{"compound": "Heusler Au2HfIn", "method": "r²SCAN", "formation energy per atom [eV atom⁻¹]": -0.44}